DFT results

Calculations on a slab model of the (100) surface of Sc<sub>2</sub>Se (approximately 7 Å thick, with Ag on the outermost Sc sites) with r²SCAN yield a workfunction of 4.04 eV.
Calculations on a (10-10)-oriented surface of Y<sub>3</sub>PtAl<sub>3</sub>Si<sub>2</sub> (P-62m) (5.9 Å slab) with HSE12 yield a workfunction of 3.23 eV.
With vdW-DF2, we obtain for a neutral sulfur-on-tin antisite defect (S<sub>Sn</sub>) in Cd<sub>2</sub>SnS<sub>2</sub>Se (P3m1) (24-atom supercell, referenced to the pure elements) (remark: doubtful: it includes the strain energy of another functional's geometry) a ΔE<sub>f</sub> of 1.76 eV.
With GGA-PBEsol, we obtain for Ir substituting for Hg in zinc-blende HgSe (F-43m) (1 in 16) (remark: doubtful: the moment doesn't fit the electron count, so bands are partly filled on this k-mesh) a calculated energy of the lowest unoccupied state relative to the highest occupied state of 0.000 eV.